Simulation summary

We ran binary-encounter-Bethe (BEB) theory on G0W0 levels//ωB97X-D3(BJ) on gaseous VO2Br (name: bromodioxovanadium) (remark: not checked against measurements) and found that its total electron-impact ionization cross section Q_ion(12 eV) is 0.156 Å², its total electron-impact ionization cross section Q_ion(15 eV) is 1.39 Å², its total electron-impact ionization cross section Q_ion(20 eV) is 3.78 Å², its total electron-impact ionization cross section Q_ion(30 eV) is 6.89 Å², its total electron-impact ionization cross section Q_ion(50 eV) is 9.53 Å² and its total electron-impact ionization cross section Q_ion(70 eV) is 10.2 Å².
We ran RPBE-D3//r2SCAN+rVV10 on SiH3(NMe2) adsorbed on InP(100)-(2×2), ending in P dimers with one H each (coverage 0.72 per nm², intact) (remark: not checked against measurements) and found that its energy of adsorption, negative when adsorption is favorable is -0.49 eV.
When the reaction MoHCp(CO)3* → MoCp(CO)3* + H* on Mo(110) precovered with 9.1 NH per nm² (1.75 nm² cell) is calculated with r2SCAN+rVV10//rev-vdW-DF2 (remark: the same calculation in rev-vdW-DF2 missed its lab check on clean surfaces' barriers; the layer has a lower arrangement that the search missed; no saddle was found on the path), the E_max of the proposed path vs. gas-phase reactant is -4.59 eV and the E_max(covered) − E_max(clean) along the proposed path, each referenced to the gas is 1.38 eV.
We ran r2SCAN on HSE06 geometries on the F_O–H_i pair in zircon-type HfSiO4 (charge -1, spin 1/2, about C1 symmetry, nucleus: H with 1 Si at 1.47 Å, part of the defect, 2.63 Å from the atom with the most spin) (remark: this charge is never the stable one) and found that its ¹H isotropic hyperfine coupling constant is -15.0 MHz, its ¹H anisotropic hyperfine constant b (A∥ = a + 2b) is 7.33 MHz and its net unpaired spin inside the atomic Voronoi polyhedron is 0.072 electrons.
When GaAs(110) + 4.4 O/nm² (adsorbed on the bare surface) (1.35 nm² cell) is calculated with HSE06//r2SCAN+rVV10 (remark: a rebuilt layer, which a real surface needn't reach; r2SCAN+rVV10 missed its lab check on level shifts), the energy of the highest occupied electronic state in the slab's upper half, with the vacuum level at zero is -5.43 eV and the CBM of the slab's upper half vs. vacuum is -3.61 eV.
We ran RPBE//rev-vdW-DF2 on Ru(acac)2(CO)2* → Ru(CH3C(O)CHC(CH2)O)(acac)(CO)2* + H* on Ru(10-15) with 4.1 CH3 nm⁻² preadsorbed (1.69 nm² cell, acac: acetylacetonate) (remark: any barrier to entering the layer is left out) and found that its ETS relative to the gas-phase reactant is 3.00 eV.
When a Ru_Ga center in cubic GaP (in its lowest form at each charge) is calculated with DD-r2SCAN (remark: the spin is unsure; not checked against measurements), the lowest of the three principal elastic dipole components, charge -1, Fermi level pinned to the VBM (positive = lattice dilation) is -6.2 eV, the intermediate principal value of the elastic dipole tensor (positive = expansive) for charge state -1, Fermi level at the VBM is 0.4 eV and the maximum principal elastic dipole, charge -1, EF − E_VBM = 0 (positive for expansion) is 0.4 eV.
We ran PBEsol ΔSCF on HSE06 geometries on an O atom (bonded to 2 Si at 1.64 to 1.66 Å with an angle of 163°; 3.5 Å from the defect's centre; 1.0 Å into the amorphous SiO2 from the interface at the Si face (0001) of 4H-SiC) at an O vacancy with added F (charge +1; 0.9 Å into the amorphous SiO2 from the interface at the Si face (0001) of 4H-SiC) in a stack of SiO2 on the {0001} faces of 4H-SiC (remark: atoms' shifts narrowly missed their lab check; one small model of the interface) and found that its O 1s chemical shift from the average binding energy in the bulk-like region of the amorphous SiO2 in the absence of the defect is -0.12 eV, its O 1s initial-state shift with respect to the average binding energy in the interior of the amorphous SiO2 without the defect is 0.63 eV and its O 1s final-state shift, referenced to the mean peak position in the interior of the pristine amorphous SiO2 is -0.75 eV.
We ran r2SCAN meta-GGA on the Si_Zr–Si_Zr pair in monoclinic ZrO2 (charge +1, C1 symmetry, local vibrational mode: the 2nd highest of 3) and found that its E_kin(atom)/E_kin(mode) for the defect Si closer to its nearest O is 0.45, its mode kinetic energy fraction on O at 1.65 Å from the defect's Si is 0.25 and its mode kinetic energy fraction on O at 1.66 Å from the defect's Si is 0.22.
We ran r2SCAN meta-GGA on an O atom (bonded to 2 Ga and 1 Zn; 2.84 Å from the defect) at an O vacancy holding one H (charge +1; as H on metal; the missing O was bonded to 1 Ga and 2 Zn; nearest metals Ga at 1.7 Å, Zn at 2.0 Å, Zn at 2.2 Å, Zn at 2.9 Å and Zn at 3.8 Å) in non-crystalline Ga-Zn oxide of metal composition Ga:Zn = 1:1 (remark: such values missed their lab check; a learned potential made the glass) and found that its nuclear quadrupole coupling constant C_Q of ¹⁷O is 5.15 MHz and its electric-field-gradient (EFG) asymmetry η is 0.89.
When a Cd_N center in Ti2CN [I4_1/amd] (an ordered alloy) is calculated with PBEsol on r2SCAN geometries (remark: not checked against measurements), the dissolution energy of Cd with bulk Cd and N2 as reference states is 8.80 eV.
We ran r2SCAN molecular dynamics on the recoil ejection of N from the surface of bare cubic TaN(100) (kick 50° from the outward normal at a random open azimuth to the N atom, which has 5 N-Ta bonds to the surface and is outermost, 0.77 nm² cell at 0 K, one trajectory after a recoil of 11.22 eV) and found that its normal translational energy En of N at time 6.67 fs is 4.59 eV, its normal translational energy En of N at time 13.05 fs is 4.78 eV, its normal translational energy En of N at time 19.12 fs is 3.52 eV, its normal translational energy En of N at time 28.3 fs is 1.72 eV, its normal translational energy En of N at time 39.39 fs is 0.93 eV and its normal translational energy En of N at time 55.92 fs is 0.59 eV.